Compound; System; Method; Remark; log10 of the elementary-step rate per free surface site in s⁻¹ from the gas at p = 1 Torr and T = 25 °C; log10 of the elementary-step rate per free surface site in s⁻¹ from the gas at p = 1 Torr and T = 250 °C; log10 of the elementary-step rate per free surface site in s⁻¹ from the gas at p = 1 Torr and T = 600 °C; log10 of the elementary-step rate constant in s⁻¹ from the adsorbed state at T = 25 °C; log10 of the elementary-step rate constant in s⁻¹ from the adsorbed state at T = 250 °C
a-SiO₂ with F at an areal density of 4.1 × 10¹⁴ cm⁻²; etch step (*O)3SiF + CF2(g) → (*O)2SiF-CF2-*O (CF2 inserting into the Si-O back bond), reactive Si starting with F, O, O, O neighbours at 1.56, 1.61, 1.62, 1.64 Å, losing its 1.62 Å bond, 1.45 nm² simulation cell; transition-state theory on HSE06-D3(BJ)//r²SCAN+rVV10; "r2SCAN+rVV10 missed its lab check on barriers; one patch of a glass that a learned potential made; one site of one small amorphous model; the surface is metastable, as it has a lower form"; -7.7; -4.1; -1.9; -0.9; 4.2